DFT-r2SCAN run on In4GaSn (P4/mmm) finished: width of the energy range where the principal components of Re ε differ in sign = 0.00 eV, average interband dielectric loss factor ε″ over the 800–2500 nm band = 53
DFT-HSE06 run on C16H14ClNO (P2_1) finished: calculated min. direct gap = 5.06 eV, calculated SOC-corrected band gap = 5.01 eV
DFT-r2SCAN run on La11Mg9Pd4 (Cmmm) finished: heat of formation = -0.38 eV atom⁻¹
r2SCAN+rVV10 run on C20H28N8Na2NiO6 (P-1) finished: electron occupation of the 2p subshell per nitrogen atom = 3.3, N 2p-band center vs. VBM (occupied states) = -4.17 eV, electron occupation of the 1s subshell per hydrogen atom = 0.6, H 1s-band center vs. VBM (occupied states) = -5.86 eV